Computed values

According to r²SCAN, WFeCoSi (space group F$\bar{4}$3m) has a theoretical band gap of 0.00 eV.